According to MACE-MPA-0 (machine-learned potential), Ti₁₀Mn₈FeRu [I4/mmm] has a volume per atom of 13.4 Å³/atom.